- chalcopyrite BeCN<sub>2</sub>, H interstitial (H<sub>i</sub>): r2SCAN+rVV10, against HSE06's band edges donor transition level below the conduction band minimum 1.59 eV, acceptor energy level E<sub>A</sub> measured from the top of the valence band 3.59 eV, trap depth of the deepest defect level, relative to the nearest band edge 1.59 eV, formation energy of H_i⁺ at the VBM 0.89 eV
- rhombohedral AlLaSrGeO<sub>6</sub> in No. 146, Cu interstitial (Cu<sub>i</sub>): r2SCAN, against HSE06's band edges donor transition level below the conduction band minimum 0.75 eV, acceptor energy level E<sub>A</sub> measured from the top of the valence band 4.50 eV, trap depth of the deepest defect level, relative to the nearest band edge 2.36 eV
- monoclinic Dy<sub>9</sub>Pr<sub>6</sub>H<sub>4</sub>O<sub>15</sub>F<sub>11</sub> in No. 8, Ca-on-Dy substitution (Ca<sub>Dy</sub>): r2SCAN, against HSE06's band edges (remark: 4f levels left out) donor transition level below the conduction band minimum 2.68 eV, acceptor energy level E<sub>A</sub> measured from the top of the valence band 2.69 eV, trap depth of the deepest defect level, relative to the nearest band edge 2.68 eV
- tetragonal AlAgI<sub>4</sub> in No. 112, Te-on-I substitution (Te<sub>I</sub>): r2SCAN+rVV10, against HSE06's band edges donor transition level below the conduction band minimum 3.44 eV, acceptor energy level E<sub>A</sub> measured from the top of the valence band 1.79 eV, trap depth of the deepest defect level, relative to the nearest band edge 1.79 eV, E<sub>peak</sub> of the acceptor emission 1.67 eV, classical barrier for nonradiative carrier capture 1.53 eV
- orthorhombic Y<sub>2</sub>Ca<sub>2</sub>O<sub>5</sub> in No. 63, H interstitial (H<sub>i</sub>): r2SCAN, against HSE06's band edges donor transition level below the conduction band minimum 1.09 eV, acceptor energy level E<sub>A</sub> measured from the top of the valence band 3.97 eV, trap depth of the deepest defect level, relative to the nearest band edge 1.09 eV, H⁺ interstitial formation energy at the top of the valence band (chemical potential from H<sub>2</sub> gas) -2.28 eV
- brownmillerite In<sub>2</sub>Ba<sub>2</sub>O<sub>5</sub>, Cu interstitial (Cu<sub>i</sub>): r2SCAN, against HSE06's band edges donor transition level below the conduction band minimum 0.02 eV, trap depth of the deepest defect level, relative to the nearest band edge 0.59 eV, acceptor energy level E<sub>A</sub> measured from the top of the valence band 2.16 eV
- hexagonal ZnBaSiO<sub>4</sub> in No. 173, Co-on-Zn substitution (Co<sub>Zn</sub>): r2SCAN, against HSE06's band edges donor transition level below the conduction band minimum 3.23 eV, acceptor energy level E<sub>A</sub> measured from the top of the valence band 4.96 eV, depth of the deepest cobalt defect level 2.23 eV
- tetragonal SnGe<sub>2</sub>O<sub>6</sub> in No. 136, F interstitial (F<sub>i</sub>): r2SCAN, against HSE06's band edges donor transition level below the conduction band minimum 1.36 eV, acceptor energy level E<sub>A</sub> measured from the top of the valence band 1.85 eV, trap depth of the deepest defect level, relative to the nearest band edge 1.36 eV